Compound, Symmetry, Case, Method, Remark, Initial-state Hf 4f core-level binding energy shift relative to the pristine crystal for an atom 1.9 Å from the defect center [eV], Initial-state Hf 4f core-level binding energy shift relative to the pristine crystal for an atom 2.4 Å from the defect center [eV], Initial-state Hf 4f core-level binding energy shift relative to the pristine crystal for an atom 2.9 Å from the defect center [eV], Initial-state Hf 4f core-level binding energy shift relative to the pristine crystal for an atom 3.0 Å from the defect center [eV], Initial-state Hf 4f core-level binding energy shift relative to the pristine crystal for an atom 4.2 Å from the defect center [eV], Initial-state Hf 4f core-level binding energy shift relative to the pristine crystal for an atom 4.4 Å from the defect center [eV]
monoclinic hafnium oxide, "P21/c, no. 14", "substitutional S impurity at the O site paired with an interstitial H atom (S_O–H_i), charge +1, on the O site with 3 Hf at 2.04 to 2.14 Å", r2SCAN meta-GGA, "such values missed their lab check, which had only other elements; the frozen core may make Hf's shifts 10 to 20% too large", 0.25, 0.52, 0.40, 0.31, 0.12, 0.17